The ligand transfer F* + In(CH3)3 → CH3* + InF(CH3)2, which hands CH3 to a top Si atom (originally bonded to 3 O and 1 F) on a-SiO2 with 4.1 F/nm² (1.45 nm² cell) was studied in ωB97M-V//r2SCAN+rVV10 with a CCSD(T) cluster correction (remark: not checked against measurements; one patch of a glass that a learned potential made; the surface is metastable, as it has a lower form), where its adsorption energy before reaction (negative if bound) equals -0.70 eV, its reaction energy (from the separated reactants to the separated products) equals 0.22 eV, its reaction energy (from the separated reactants to the adsorbed products, before desorption) equals -0.48 eV and its desorption energy of the gaseous product equals 0.71 eV.

Within HSE06-D3(BJ)//r2SCAN+rVV10 with a CCSD(T) cluster correction, the etch step (*N)2(*NH)SiF + HCl(g) → (*N)(*NH)SiClF + *NH (HCl breaking the Si-N back bond (to *N)) on β-Si3N4(0001) with 6.0 × 10¹⁴ F/cm² and 6.0 × 10¹⁴ NH/cm² (1.50 nm² cell) (remark: not checked against measurements) is found to have an adsorption energy before reaction (negative if bound) of -0.25 eV and a reaction energy (from the separated reactants to the product) of 1.50 eV.

Within r2SCAN+rVV10, the etch step (*Si)2(*SiCl)SiCl + Cl(g) → (*Si)(*SiCl)SiCl2 + *Si (Cl• breaking the Si-Si back bond; doped with P; P in place of a subsurface Si, two bonds from the site) on Si(100)-(2×1):Cl with one Cl on each dimer atom (1.18 nm² cell) (remark: not checked against measurements; the radical is already chemically bound; without the halogen atom's spin-orbit coupling) is found to have an adsorption energy before reaction (negative if bound) of -2.59 eV.

The reaction GeH3SiH3(g) + H* → SiH3* + GeH4(g) (exchange with a surface group; the two bonds swap partners) at a surface Ge atom on H-terminated Ge(110) (1.36 nm² cell) was studied in HSE06-D3(BJ)//r2SCAN+rVV10 (remark: not checked against measurements), where its adsorption energy before reaction (negative if bound) equals -0.36 eV, its reaction energy (from the separated reactants to the separated products) equals -0.31 eV, its reaction energy (from the separated reactants to the adsorbed products, before desorption) equals -0.55 eV and its desorption energy of the gaseous product equals 0.24 eV.